DFT results

crystal, symmetry, system, functional, remark, cleaving energy [J/m^2]
SnCuO2, P4mm, "sheet, 3 ML", PBE+D3(BJ), doubtful, 0.39